Relaxed structures from a DFT study of an adatom of Ti on free-standing monolayer SnSe (puckered)

They can include metastable forms and reference structures, such as a clean host or a free molecule. Learned potentials proposed many of the starting structures, and made any amorphous part.

A slab (Se50Sn50Ti, charge +2, net moment 2 μB), relaxed in r2SCAN+rVV10:
101
Lattice="20.8404 0 0 0 22.4615 0 0 0 19" pbc="T T F"
Sn 8.338 4.497 7.642
Sn 0.069 4.589 7.642
Sn 16.612 4.589 7.629
Sn 0.006 9.042 7.632
Sn 16.669 9.046 7.635
Sn 8.345 9.051 7.642
Sn 0.07 0.022 7.708
Sn 4.208 0.021 7.688
Sn 12.47 0.014 7.703
Sn 4.223 4.549 7.654
Sn 12.455 4.545 7.659
Sn 4.192 9.015 7.659
Sn 12.489 9.014 7.661
Sn 0.001 13.495 7.67
Sn 4.152 13.495 7.678
Sn 8.339 13.478 7.711
Sn 12.525 13.503 7.684
Sn 16.672 13.496 7.672
Sn 8.332 17.943 7.684
Sn 0.005 17.973 7.706
Sn 4.191 17.965 7.7
Sn 12.478 17.965 7.704
Sn 16.666 17.981 7.717
Sn 8.339 22.459 7.686
Sn 16.612 0.049 7.802
Se 18.746 2.7 7.891
Se 2.056 7.114 7.934
Se 14.612 7.123 7.935
Se 6.282 7.184 7.942
Se 10.405 7.172 7.944
Se 18.757 7.177 7.915
Se 18.756 11.629 7.942
Se 2.114 20.588 7.947
Se 18.766 20.667 7.919
Se 6.256 2.648 7.968
Se 10.419 2.649 7.97
Se 2.118 2.715 8.001
Se 14.567 2.704 7.981
Se 2.083 11.625 7.96
Se 6.206 11.597 7.952
Se 10.47 11.614 7.96
Se 14.59 11.624 7.963
Se 2.068 16.133 7.995
Se 6.268 16.067 7.981
Se 10.393 16.059 7.969
Se 14.608 16.14 8.003
Se 18.754 16.121 7.988
Se 6.254 20.606 7.981
Se 10.419 20.601 7.99
Se 14.562 20.594 7.993
Se 8.337 4.898 10.315
Se 16.75 4.916 10.345
Se 4.219 4.988 10.33
Se 12.469 4.972 10.339
Se 8.345 9.433 10.333
Se 16.685 9.394 10.318
Se 20.83 9.395 10.314
Se 0.226 0.439 10.391
Se 4.187 0.426 10.366
Se 8.335 0.392 10.363
Se 12.483 0.437 10.378
Se 20.762 4.907 10.356
Se 4.12 9.328 10.356
Se 12.553 9.331 10.359
Se 0.005 13.847 10.353
Se 8.331 13.789 10.394
Se 16.671 13.848 10.354
Se 4.157 13.862 10.363
Se 12.519 13.874 10.368
Se 4.185 18.34 10.369
Se 8.331 18.337 10.361
Se 12.464 18.309 10.371
Se 16.703 18.408 10.421
Se 20.824 18.395 10.409
Se 16.407 0.364 10.501
Sn 18.76 3.073 10.484
Sn 18.77 20.087 10.504
Sn 6.293 2.267 10.643
Sn 10.374 2.271 10.646
Sn 6.326 6.803 10.618
Sn 10.355 6.794 10.618
Sn 2.284 6.971 10.595
Sn 14.404 6.963 10.596
Sn 18.756 6.967 10.587
Sn 2.063 11.267 10.628
Sn 6.271 11.273 10.618
Sn 10.417 11.272 10.626
Sn 14.611 11.267 10.631
Sn 18.758 11.287 10.617
Sn 10.422 15.729 10.645
Sn 2.145 20.276 10.626
Sn 2.238 2.405 10.678
Sn 14.435 2.411 10.657
Sn 2.099 15.705 10.661
Sn 6.254 15.714 10.654
Sn 14.579 15.709 10.668
Sn 18.758 15.694 10.654
Sn 6.266 20.204 10.654
Sn 10.402 20.189 10.66
Sn 14.524 20.26 10.673
Ti 18.761 0.369 11.371

A slab (Se50Sn50Ti, net moment 2 μB), relaxed in r2SCAN+rVV10:
101
Lattice="20.8404 0 0 0 22.4615 0 0 0 19" pbc="T T F"
Se 2.641 20.295 7.664
Sn 4.188 17.909 7.818
Ti 0.161 20.637 7.785
Sn 4.325 0.033 7.942
Sn 8.405 17.847 8.011
Sn 8.39 0.048 8.083
Sn 12.476 0.089 8.149
Sn 12.525 13.394 8.114
Sn 16.648 13.436 8.117
Sn 4.138 13.494 8.052
Sn 20.801 13.457 8.074
Sn 8.297 13.551 8.103
Sn 12.525 17.953 8.094
Sn 16.596 18.052 8.052
Sn 16.585 0.218 8.197
Sn 8.374 4.598 8.211
Sn 4.285 4.691 8.241
Sn 4.133 9.034 8.167
Sn 16.672 8.962 8.213
Sn 20.823 9.024 8.207
Sn 8.333 9.076 8.175
Sn 12.444 9.1 8.225
Se 1.999 16.15 8.208
Se 6.34 20.631 8.247
Se 18.472 20.566 8.171
Sn 12.451 4.617 8.256
Sn 20.82 4.64 8.33
Sn 16.564 4.692 8.311
Se 6.205 11.664 8.332
Se 6.495 15.837 8.261
Se 10.5 16.055 8.346
Se 18.702 16.147 8.278
Sn 20.767 17.854 8.269
Se 10.442 20.649 8.335
Se 6.281 2.762 8.393
Se 6.206 7.137 8.433
Se 10.531 11.438 8.381
Se 2.053 11.623 8.376
Se 14.625 11.557 8.416
Se 18.745 11.593 8.413
Se 14.557 16.072 8.364
Se 14.578 20.719 8.398
Se 10.415 2.704 8.482
Se 14.535 2.767 8.521
Se 14.651 7.055 8.497
Se 2.063 7.161 8.492
Se 10.382 7.214 8.477
Se 2.046 2.714 8.597
Se 18.799 2.675 8.637
Se 18.779 7.13 8.554
Sn 0.099 0.717 8.714
Sn 1.573 20.628 10.387
Se 4.287 18.143 10.477
Se 4.123 0.341 10.645
Se 20.823 13.944 10.717
Se 4.121 13.959 10.693
Se 8.357 18.328 10.66
Se 16.631 18.373 10.734
Se 8.306 0.383 10.76
Se 12.464 0.412 10.828
Se 4.147 9.455 10.817
Se 8.25 9.466 10.827
Se 8.459 13.708 10.77
Se 12.524 13.805 10.778
Se 16.669 13.88 10.761
Se 12.499 18.378 10.752
Sn 18.737 20.234 10.849
Se 16.642 0.473 10.886
Se 8.317 4.945 10.884
Se 4.19 4.971 10.898
Se 12.432 4.981 10.927
Se 12.584 9.321 10.889
Se 0.01 9.435 10.865
Se 16.707 9.397 10.871
Sn 2.066 15.843 10.928
Sn 6.135 15.924 10.918
Se 20.755 18.258 10.891
Sn 6.19 20.109 10.896
Sn 6.201 2.196 11.026
Se 16.672 4.929 10.976
Se 0.027 4.953 10.996
Sn 6.209 11.374 11.021
Sn 10.423 15.641 11.022
Sn 14.575 15.726 11.019
Sn 18.733 15.791 10.99
Sn 10.394 20.212 10.993
Sn 10.357 2.254 11.128
Sn 6.284 6.847 11.122
Sn 14.594 11.234 11.107
Sn 2.073 11.325 11.059
Sn 18.753 11.295 11.093
Sn 10.351 11.362 11.055
Sn 14.551 20.252 11.05
Sn 14.518 2.29 11.169
Sn 2.102 6.849 11.169
Sn 10.37 6.844 11.155
Sn 18.743 6.808 11.231
Sn 14.489 6.878 11.173
Se 0.014 0.745 11.336
Sn 2.291 2.394 11.282
Sn 18.578 2.503 11.319

A slab (Se50Sn50Ti), relaxed in r2SCAN+rVV10:
101
Lattice="20.8404 0 0 0 22.4615 0 0 0 19" pbc="T T F"
Se 2.243 19.917 7.216
Sn 0.516 1.044 7.417
Sn 3.312 22.335 7.39
Sn 4.355 4.77 8.027
Sn 8.279 22.204 7.993
Se 6.259 2.742 8.124
Sn 8.379 4.538 8.115
Sn 12.497 4.499 8.217
Sn 20.71 4.879 8.235
Sn 4.165 17.897 8.193
Sn 12.528 22.437 8.204
Sn 16.805 0.016 8.271
Sn 16.582 4.659 8.284
Sn 8.27 18.005 8.328
Se 6.308 20.302 8.313
Se 10.429 2.633 8.351
Se 14.601 2.642 8.446
Se 18.7 2.859 8.372
Se 2.029 3.071 8.438
Sn 4.173 9.133 8.369
Sn 8.393 9.09 8.37
Sn 20.799 9.142 8.443
Sn 12.547 17.915 8.414
Se 6.262 7.222 8.521
Se 2.071 7.27 8.543
Sn 12.496 9.099 8.465
Sn 16.608 9.127 8.493
Sn 4.188 13.531 8.498
Sn 8.356 13.615 8.501
Sn 12.492 13.573 8.539
Sn 16.741 18.022 8.512
Se 10.469 20.519 8.462
Se 10.44 7.196 8.573
Sn 16.67 13.518 8.567
Sn 20.826 13.535 8.562
Se 18.907 20.499 8.621
Se 14.689 20.646 8.555
Se 14.573 7.204 8.682
Se 18.707 7.247 8.693
Se 6.277 11.696 8.684
Se 6.341 15.989 8.714
Se 10.511 16.063 8.739
Ti 0.618 20.864 8.744
Se 18.752 11.642 8.836
Se 2.074 11.658 8.754
Se 10.458 11.66 8.77
Se 14.609 11.661 8.785
Se 2.013 16.1 8.789
Se 14.671 16.112 8.811
Se 18.869 16.231 8.845
Sn 0.132 18.005 9.153
Se 3.971 0.159 10.042
Se 0.085 0.492 10.154
Se 8.23 0.357 10.616
Sn 6.026 2.041 10.692
Se 4.167 4.857 10.707
Se 12.466 0.416 10.849
Se 8.29 4.792 10.807
Se 4.03 18.436 10.817
Se 16.735 0.476 10.9
Se 12.463 4.808 10.904
Se 20.836 4.963 10.914
Sn 2.219 2.057 10.965
Sn 10.296 2.228 11.004
Sn 18.755 2.389 10.985
Se 16.679 4.834 10.987
Se 8.331 9.34 11.046
Se 8.317 18.379 10.998
Sn 6.152 20.268 10.982
Sn 14.543 2.29 11.109
Se 0.02 9.352 11.13
Se 4.203 9.374 11.05
Se 12.533 18.469 11.052
Sn 6.244 6.674 11.163
Sn 10.356 6.661 11.203
Sn 2.122 6.757 11.177
Se 12.506 9.339 11.152
Se 16.653 9.364 11.177
Se 0.027 13.888 11.244
Se 4.216 13.852 11.164
Se 8.381 13.888 11.193
Se 12.531 13.87 11.223
Se 16.686 13.864 11.229
Se 16.691 18.49 11.175
Sn 10.374 20.269 11.156
Sn 14.563 20.37 11.241
Sn 14.521 6.698 11.307
Sn 18.735 6.768 11.339
Sn 6.281 11.238 11.34
Sn 1.957 20.207 11.308
Sn 2.113 11.22 11.405
Sn 10.416 11.213 11.408
Sn 14.562 11.244 11.444
Sn 6.312 15.768 11.374
Sn 10.441 15.791 11.395
Sn 18.751 20.287 11.366
Sn 18.747 11.2 11.482
Sn 2.166 15.718 11.477
Sn 14.594 15.729 11.468
Sn 18.775 15.729 11.519
Se 20.767 18.239 11.784

A slab (Se50Sn50Ti, net moment 2 μB), relaxed in r2SCAN+rVV10:
101
Lattice="20.8404 0 0 0 22.4615 0 0 0 19" pbc="T T F"
Sn 4.195 13.443 7.822
Sn 0.027 13.465 7.848
Sn 8.315 13.453 7.842
Sn 8.337 17.924 7.834
Sn 12.476 17.89 7.843
Sn 4.238 17.984 7.75
Sn 16.657 17.971 7.785
Se 2.474 20.497 7.765
Ti 20.805 20.666 7.763
Sn 12.478 0.044 7.937
Sn 8.377 0.059 7.919
Sn 16.563 0.093 7.95
Sn 4.301 0.187 7.913
Sn 4.156 8.973 7.906
Sn 16.706 9.025 7.933
Sn 8.473 9.143 7.913
Sn 12.523 9.093 7.923
Sn 16.711 13.498 7.853
Sn 12.58 13.558 7.87
Se 18.316 20.347 7.89
Sn 8.438 4.603 7.99
Sn 12.481 4.575 8.001
Sn 4.37 4.767 8.019
Sn 0.007 9.039 7.954
Se 6.351 15.978 8.042
Se 2.101 16.12 8.049
Sn 16.534 4.71 8.06
Sn 20.825 4.667 8.111
Se 10.338 11.404 8.077
Se 2.083 11.59 8.124
Se 6.24 11.577 8.076
Se 14.645 11.657 8.097
Se 14.388 15.866 8.088
Se 10.399 16.075 8.105
Se 18.809 16.158 8.07
Se 10.421 20.631 8.133
Se 6.278 20.692 8.14
Se 6.337 2.782 8.233
Se 6.161 7.013 8.156
Se 14.648 7.112 8.203
Se 10.487 7.213 8.191
Se 18.778 11.613 8.151
Sn 0.052 17.851 8.188
Se 14.558 20.654 8.158
Se 10.447 2.677 8.268
Se 14.573 2.735 8.26
Se 2.055 7.146 8.264
Se 18.773 7.152 8.269
Se 1.959 2.627 8.387
Se 18.799 2.71 8.447
Sn 20.81 0.799 8.62
Se 16.527 18.106 10.446
Se 4.192 18.27 10.401
Sn 1.776 20.377 10.432
Se 12.362 13.66 10.531
Se 4.207 13.833 10.465
Se 8.335 13.79 10.506
Se 0.033 13.903 10.498
Se 16.7 13.911 10.5
Se 8.325 18.333 10.496
Se 12.476 18.331 10.502
Sn 19.416 20.534 10.487
Se 8.354 0.4 10.594
Se 12.508 0.377 10.613
Se 16.694 0.414 10.631
Se 4.178 0.475 10.6
Se 8.223 9.286 10.565
Se 0.006 9.432 10.614
Se 4.152 9.411 10.556
Se 16.698 9.444 10.582
Se 12.594 9.456 10.576
Se 4.151 4.907 10.674
Se 8.409 5.006 10.653
Se 12.503 4.969 10.662
Se 16.644 4.994 10.711
Sn 6.218 15.785 10.71
Se 20.832 4.989 10.772
Sn 6.379 6.92 10.85
Sn 2.104 11.309 10.807
Sn 6.247 11.266 10.771
Sn 18.779 11.32 10.832
Sn 10.492 11.386 10.76
Sn 14.641 11.364 10.791
Sn 10.398 15.623 10.78
Sn 2.154 15.772 10.768
Sn 18.795 15.783 10.785
Sn 14.708 15.888 10.756
Se 0.096 18.048 10.834
Sn 6.194 20.144 10.784
Sn 14.616 20.104 10.803
Sn 10.402 20.195 10.79
Sn 10.439 2.242 10.921
Sn 14.585 2.232 10.915
Sn 6.304 2.287 10.884
Sn 2.119 6.83 10.946
Sn 10.465 6.88 10.88
Sn 14.535 6.874 10.897
Sn 18.743 6.878 10.952
Sn 2.31 2.539 11.081
Se 20.792 0.83 11.25
Sn 18.539 2.48 11.155

A slab (Se50Sn50Ti, net moment 2 μB), relaxed in r2SCAN+rVV10:
101
Lattice="20.8404 0 0 0 22.4615 0 0 0 19" pbc="T T F"
Sn 20.358 0.904 7.16
Se 18.741 21.209 7.559
Sn 16.447 0.22 8.289
Sn 16.571 4.643 8.432
Sn 8.275 4.487 8.532
Sn 0.077 4.617 8.521
Sn 12.404 4.581 8.523
Sn 12.481 8.968 8.534
Sn 16.7 9.037 8.544
Sn 12.511 17.991 8.529
Sn 12.454 22.443 8.465
Sn 8.278 0.002 8.568
Sn 4.142 4.496 8.557
Sn 0.028 9.06 8.584
Sn 4.179 9.061 8.598
Sn 8.295 9.053 8.593
Sn 8.354 13.428 8.595
Sn 12.526 13.489 8.556
Sn 16.696 13.51 8.618
Sn 8.329 17.966 8.602
Sn 16.723 17.982 8.577
Sn 4.079 0.006 8.66
Se 14.558 2.742 8.694
Se 18.832 2.665 8.68
Se 14.641 7.094 8.749
Sn 0.003 13.565 8.678
Sn 4.108 13.613 8.682
Sn 4.149 17.869 8.708
Se 14.587 20.62 8.71
Se 2.055 2.639 8.787
Se 6.202 2.589 8.815
Se 10.377 2.657 8.762
Se 10.412 7.112 8.78
Se 2.099 7.164 8.834
Se 6.23 7.169 8.826
Se 18.786 7.177 8.781
Se 10.481 11.578 8.823
Se 14.607 11.635 8.81
Se 10.425 16.131 8.827
Se 14.622 16.139 8.775
Se 10.398 20.598 8.795
Se 6.298 11.583 8.86
Se 18.769 11.632 8.866
Se 2.073 11.684 8.905
Se 6.292 16.063 8.926
Se 6.193 20.621 8.876
Se 2.157 15.982 8.965
Se 18.769 16.153 9.01
Se 2.032 20.542 9.086
Sn 20.643 18.267 9.181
Ti 20.479 21.355 9.299
Se 16.75 0.322 10.959
Se 12.531 0.433 11.115
Se 16.724 4.846 11.096
Se 8.344 0.407 11.227
Se 4.156 4.873 11.225
Se 8.313 4.874 11.195
Se 12.523 4.861 11.193
Se 20.834 4.904 11.187
Se 12.553 9.288 11.197
Se 16.668 9.359 11.215
Se 12.546 13.902 11.217
Se 12.56 18.402 11.187
Se 16.73 18.424 11.202
Se 4.129 0.413 11.305
Sn 14.651 2.246 11.348
Se 8.398 9.321 11.267
Se 0.002 9.369 11.259
Se 4.169 9.386 11.271
Se 8.437 13.807 11.265
Se 16.633 13.829 11.288
Se 8.373 18.393 11.262
Se 20.819 0.3 11.367
Sn 18.77 2.164 11.364
Sn 10.436 2.282 11.429
Sn 14.611 6.713 11.422
Sn 10.403 6.754 11.449
Sn 18.76 6.756 11.441
Se 4.284 13.756 11.37
Se 20.815 13.856 11.364
Se 4.253 18.282 11.384
Sn 14.661 20.292 11.4
Sn 2.029 2.24 11.452
Sn 6.25 2.27 11.491
Sn 6.238 6.747 11.484
Sn 2.085 6.758 11.495
Sn 10.46 11.176 11.488
Sn 14.595 11.214 11.474
Sn 18.753 11.231 11.521
Sn 6.267 11.251 11.516
Sn 10.466 15.738 11.491
Sn 14.609 15.778 11.456
Sn 6.293 20.228 11.538
Sn 10.467 20.248 11.468
Sn 2.089 11.242 11.557
Sn 6.336 15.642 11.588
Sn 2.129 15.661 11.615
Sn 18.968 20.09 11.569
Sn 18.713 15.685 11.654
Se 0.14 18.136 11.84
Sn 2.203 20.107 11.775

A slab (Se50Sn50Ti, net moment 4 μB), relaxed in r2SCAN+rVV10:
101
Lattice="20.8404 0 0 0 22.4615 0 0 0 19" pbc="T T F"
Sn 4.177 0.02 7.511
Sn 8.336 0.026 7.503
Sn 12.496 0.02 7.512
Sn 0 0.07 7.529
Sn 16.672 0.069 7.53
Sn 4.166 4.527 7.515
Sn 8.337 4.525 7.495
Sn 12.508 4.527 7.516
Sn 16.683 4.485 7.534
Sn 20.83 4.485 7.534
Sn 4.168 9.021 7.492
Sn 8.337 9.038 7.466
Sn 12.505 9.021 7.492
Sn 16.675 9.004 7.502
Sn 20.838 9.004 7.502
Sn 4.151 13.504 7.476
Sn 8.336 13.53 7.479
Sn 12.523 13.504 7.477
Sn 16.68 13.51 7.494
Sn 20.833 13.51 7.493
Sn 8.336 17.949 7.45
Sn 0.003 18.025 7.514
Sn 4.164 18.01 7.485
Sn 12.508 18.009 7.485
Sn 16.671 18.025 7.514
Se 6.258 7.169 7.748
Se 10.415 7.169 7.749
Se 6.226 11.641 7.728
Se 10.447 11.642 7.728
Se 6.257 16.09 7.707
Se 10.415 16.089 7.707
Se 18.757 20.675 7.711
Se 18.756 2.609 7.84
Se 2.088 2.663 7.85
Se 6.253 2.67 7.777
Se 10.421 2.67 7.777
Se 2.075 7.133 7.765
Se 14.598 7.133 7.766
Se 18.757 7.131 7.782
Se 2.063 11.635 7.751
Se 14.61 11.635 7.752
Se 18.757 11.641 7.757
Se 2.063 16.158 7.761
Se 14.609 16.158 7.761
Se 18.757 16.16 7.772
Se 2.106 20.611 7.756
Se 6.261 20.624 7.758
Se 10.412 20.624 7.758
Se 14.566 20.61 7.756
Se 14.585 2.663 7.851
Se 8.336 9.433 10.131
Se 4.15 13.895 10.143
Se 8.336 13.864 10.143
Se 12.523 13.895 10.144
Se 4.195 18.342 10.14
Se 8.336 18.331 10.119
Se 12.477 18.341 10.14
Se 0.17 0.319 10.237
Se 16.502 0.318 10.238
Se 4.197 0.406 10.184
Se 8.337 0.412 10.171
Se 12.476 0.405 10.185
Se 4.196 4.944 10.177
Se 8.336 4.92 10.159
Se 12.477 4.944 10.177
Se 16.692 4.907 10.232
Se 20.821 4.906 10.232
Se 4.152 9.39 10.163
Se 12.52 9.39 10.163
Se 16.678 9.4 10.168
Se 20.836 9.4 10.168
Se 0 13.892 10.161
Se 16.674 13.892 10.162
Se 16.683 18.425 10.198
Se 20.831 18.426 10.198
Sn 18.757 20.178 10.34
Sn 6.275 2.276 10.441
Sn 10.398 2.276 10.441
Sn 2.156 6.828 10.428
Sn 6.275 6.8 10.419
Sn 10.398 6.8 10.419
Sn 14.517 6.829 10.429
Sn 2.082 11.272 10.417
Sn 6.257 11.291 10.392
Sn 10.416 11.291 10.392
Sn 14.591 11.272 10.418
Sn 18.757 11.275 10.423
Sn 18.757 15.744 10.43
Sn 2.093 15.76 10.422
Sn 6.246 15.768 10.381
Sn 10.427 15.768 10.381
Sn 14.58 15.76 10.422
Sn 6.254 20.188 10.419
Sn 10.418 20.188 10.419
Sn 2.078 20.328 10.439
Sn 14.594 20.326 10.439
Sn 2.138 2.278 10.519
Sn 14.535 2.277 10.52
Sn 18.756 6.848 10.45
Sn 18.756 2.876 10.579
Ti 18.757 0.314 11.55

A slab (Se50Sn50Ti), relaxed in r2SCAN+rVV10:
101
Lattice="20.8404 0 0 0 22.4615 0 0 0 19" pbc="T T F"
Se 2.593 20.488 7.141
Sn 4.165 0.049 8.317
Ti 0.62 20.42 8.396
Sn 4.121 17.967 8.483
Sn 8.347 22.452 8.547
Sn 8.326 17.96 8.595
Sn 12.552 0.029 8.677
Sn 8.387 4.547 8.687
Sn 12.547 4.493 8.724
Sn 4.253 4.647 8.725
Sn 8.372 8.986 8.723
Sn 4.19 13.44 8.74
Sn 12.487 13.506 8.743
Sn 8.313 13.551 8.703
Sn 12.542 17.994 8.676
Se 6.222 20.622 8.737
Sn 16.789 0.085 8.787
Se 6.263 2.728 8.842
Sn 16.629 4.631 8.806
Sn 20.765 4.677 8.827
Sn 4.151 9.036 8.766
Sn 12.488 9.069 8.762
Sn 16.63 9.076 8.838
Sn 20.808 9.062 8.823
Sn 16.675 13.513 8.8
Sn 20.831 13.491 8.826
Sn 16.74 17.995 8.784
Se 10.45 2.648 8.91
Se 6.267 16.076 8.866
Se 10.452 16.136 8.916
Se 10.44 20.622 8.86
Sn 0.215 0.61 8.963
Se 14.647 2.621 8.994
Se 2.017 2.747 9.036
Se 6.231 7.121 8.964
Se 10.445 7.132 8.998
Se 2.061 7.19 9.049
Se 2.077 11.602 9.047
Se 6.28 11.616 8.982
Se 14.573 11.63 9.03
Se 10.39 11.662 8.999
Se 14.622 16.138 8.999
Se 18.926 20.548 9.008
Se 14.687 20.666 8.957
Se 18.704 2.803 9.124
Se 14.55 7.22 9.074
Se 18.725 7.186 9.101
Se 18.747 11.633 9.109
Se 2.093 16.015 9.053
Se 18.785 16.083 9.062
Sn 0.138 17.821 9.242
Se 4.05 0.272 11.052
Se 4.005 18.508 11.09
Sn 1.788 20.25 11.066
Se 8.291 0.375 11.211
Se 8.273 18.4 11.241
Se 12.495 0.379 11.347
Se 12.503 18.423 11.329
Se 16.736 0.392 11.443
Se 8.337 4.849 11.364
Se 12.498 4.841 11.391
Se 4.179 4.907 11.388
Se 8.338 9.347 11.381
Se 4.203 9.389 11.433
Se 12.448 9.443 11.43
Se 4.232 13.83 11.396
Se 12.459 13.913 11.404
Se 8.313 13.969 11.368
Sn 6.101 20.293 11.423
Sn 6.14 2.135 11.466
Se 20.833 4.948 11.5
Se 16.581 4.999 11.479
Se -0.001 9.403 11.495
Se 16.633 9.418 11.511
Se 0.034 13.881 11.504
Se 16.616 13.86 11.456
Sn 6.242 15.828 11.538
Se 16.682 18.383 11.453
Sn 10.361 20.245 11.529
Se 20.763 0.638 11.584
Sn 10.376 2.239 11.568
Sn 6.285 6.748 11.641
Sn 10.387 15.833 11.594
Sn 14.584 20.287 11.622
Sn 14.591 2.223 11.654
Sn 2.173 2.278 11.705
Sn 10.417 6.71 11.659
Sn 2.098 6.792 11.71
Sn 14.493 6.812 11.735
Sn 6.284 11.247 11.656
Sn 2.109 11.256 11.715
Sn 10.38 11.28 11.662
Sn 14.543 11.311 11.703
Sn 2.174 15.688 11.746
Sn 14.552 15.755 11.665
Sn 18.797 20.155 11.701
Sn 18.675 2.446 11.802
Sn 18.707 6.822 11.764
Sn 18.733 11.261 11.772
Sn 18.75 15.719 11.751
Se 20.78 18.141 11.859

A slab (Se50Sn50Ti, charge +1, net moment 1 μB), relaxed in r2SCAN+rVV10:
101
Lattice="20.8404 0 0 0 22.4615 0 0 0 19" pbc="T T F"
Se 2.552 20.589 7.301
Sn 4.295 0.095 8.187
Sn 4.104 17.995 8.302
Sn 8.322 17.932 8.438
Sn 8.375 22.454 8.418
Sn 12.518 0.015 8.549
Sn 8.416 4.561 8.547
Sn 8.318 13.523 8.535
Sn 12.521 17.971 8.536
Ti 0.498 20.516 8.456
Sn 12.509 4.51 8.583
Sn 4.327 4.727 8.6
Sn 4.15 9.037 8.6
Sn 8.385 9.012 8.561
Sn 12.524 9.021 8.595
Sn 4.177 13.443 8.551
Sn 12.497 13.488 8.569
Sn 16.664 13.474 8.621
Sn 20.83 13.471 8.639
Sn 16.685 18.029 8.644
Se 6.262 20.62 8.612
Sn 16.689 0.11 8.674
Se 6.291 2.765 8.727
Sn 16.601 4.625 8.683
Sn 20.831 4.715 8.706
Sn 16.673 9.043 8.659
Sn 20.818 9.056 8.658
Se 6.25 16.07 8.708
Se 10.438 20.608 8.743
Se 10.447 2.643 8.806
Se 6.227 7.114 8.82
Se 6.261 11.61 8.81
Se 10.411 11.608 8.811
Se 10.443 16.105 8.779
Se 2.024 2.747 8.943
Se 14.621 2.66 8.885
Se 14.62 7.121 8.881
Se 2.06 7.171 8.913
Se 10.45 7.151 8.85
Se 2.069 11.594 8.88
Se 14.586 11.615 8.872
Se 18.746 11.61 8.939
Se 2.054 16.045 8.857
Se 14.611 16.126 8.854
Se 18.765 16.104 8.891
Se 14.65 20.649 8.861
Se 18.8 20.599 8.912
Se 18.825 2.673 8.976
Se 18.747 7.161 8.964
Sn 0.044 17.789 9.045
Sn 0.111 0.782 9.062
Se 4.084 0.315 10.913
Se 3.971 18.52 10.911
Se 8.296 0.371 11.088
Se 8.262 18.375 11.089
Se 12.484 0.378 11.22
Se 8.348 4.88 11.227
Se 8.331 9.358 11.221
Se 4.206 13.837 11.211
Se 8.311 13.911 11.205
Se 12.46 13.874 11.235
Se 12.48 18.387 11.2
Sn 1.797 20.35 11.163
Se 16.692 0.429 11.339
Se 4.194 4.926 11.264
Se 12.488 4.875 11.254
Se 16.657 4.913 11.341
Se 0.002 9.392 11.332
Se 4.194 9.388 11.266
Se 12.507 9.378 11.263
Se 16.649 9.395 11.33
Se 0.025 13.88 11.315
Se 16.635 13.855 11.283
Se 16.657 18.363 11.323
Sn 6.095 20.257 11.298
Sn 6.191 2.168 11.356
Se 0.012 4.944 11.379
Sn 6.245 15.8 11.38
Sn 10.342 20.213 11.415
Sn 10.371 2.23 11.467
Sn 6.31 6.779 11.512
Sn 10.415 6.751 11.526
Sn 10.417 11.249 11.48
Sn 6.27 11.265 11.492
Sn 14.546 15.732 11.519
Sn 10.387 15.78 11.458
Sn 14.542 20.252 11.528
Sn 14.541 2.248 11.557
Sn 2.264 2.337 11.633
Sn 2.114 6.817 11.586
Sn 14.526 6.774 11.558
Sn 18.747 6.814 11.635
Sn 2.105 11.26 11.556
Sn 14.573 11.279 11.551
Sn 18.74 11.251 11.61
Sn 2.16 15.707 11.556
Sn 18.738 15.699 11.59
Sn 18.742 20.168 11.601
Se 0.001 0.642 11.669
Sn 18.657 2.437 11.699
Se 20.788 18.209 11.654
